| Compound | Symmetry | Case | Method | Phonon-limited temperature coefficient of resistivity α (300 K) [% per K] |
|---|---|---|---|---|
| Hf6O | R-3 | - | Ziman's formula (on r²SCAN's electron-phonon coupling, with PBEsol's spin-orbit correction) | 0.351 |
| Ti2TaVC4 | I-4m2 | spin-orbit: if heavy | Ziman's formula (on r²SCAN's electron-phonon coupling, with PBEsol's spin-orbit correction) | 0.395 |
| Hf3ZrC4 | Pm-3m | spin-orbit: if heavy | Ziman's formula (on r²SCAN's electron-phonon coupling, with PBEsol's spin-orbit correction) | 0.509 |
| K2WMo2ReO12 | R-3m | - | Ziman's formula (on r²SCAN's electron-phonon coupling, with PBEsol's spin-orbit correction) | 0.477 |